At the HSE06 hybrid DFT level, Ti6AlInN2 (space group P4/mmm, tetragonal) shows a computed energy gap of 0.00 eV.

At the PET-OMAD-S+D3(BJ) (machine-learned potential) level, C2H6IP (space group Pbca, orthorhombic) shows a lowest ω_opt(Γ) (< 0 if imaginary) of -51.10 1/cm.

At the HISS level, MnAg5 (space group Cmmm, orthorhombic) shows a density of states N(E) averaged over approximately EF ± 0.2 eV of 0.258 states/eV per atom, a spin polarization P close to the Fermi level of -12.77 % and a maximum site-projected spin moment of 4.745 μB.

At the DFT (PBEsol) level, GaBN2 (space group P-4m2) (+1% uniaxial strain along [110]) (remark: doubtful: the result may have an error that comes from the set-up or the analysis) shows an electron effective mass m* of 0.46 m0.

According to r2SCAN meta-GGA, ZrV2N (space group Cmmm, orthorhombic) has a density of states N(E) averaged over approximately EF ± 0.2 eV of 0.962 states/eV per atom and an average band velocity magnitude at EF of 2.111 10⁵ m/s.

At the DFT (PBEsol) level, AuTaNbSb3 (space group I212121, orthorhombic) shows an E_form of -0.16 eV/atom.

At the r2SCAN meta-GGA level, Mn6FeInO2 (space group Fm-3m, cubic) shows a magnetic moment per atom of 2.50 μB/atom.

According to HSE06 hybrid DFT, Mg6SnAl (space group P4/mmm, tetragonal) ((100) in-plane biaxial strain of +1%) has a computed energy gap of 0.00 eV.

According to SG4, CoPtNi2Si4 (space group Fmm2, orthorhombic) (ordered, space group I4mm, 100% unlike pairs) has a density of states N(E) averaged over approximately EF ± 0.4 eV of 0.400 states/eV per atom.

According to HSEsol, Sn9Si7 (space group P3m1, trigonal) (at a pressure of 6 GPa) has a computed energy gap of 0.00 eV.

At the DFT (PBEsol) level, Cd3Zn3S2Se4 (space group P3m1, trigonal) shows an elastic stiffness constant C13 of 41.10 GPa, an elastic stiffness constant C33 of 112.1 GPa, an elastic stiffness constant C44 of 16.43 GPa, a Voigt-Reuss-Hill Poisson ratio ν_VRH of 0.348, a longitudinal acoustic velocity (polycrystalline average) of 4.096 km/s and a vt (polycrystal) of 1.976 km/s.

At the GLLB-SC level, BaBiSe2F (space group P4/nmm, tetragonal) ([110] axis strained uniaxially by +0.5%) shows an electron effective mass m* of 0.18 m0.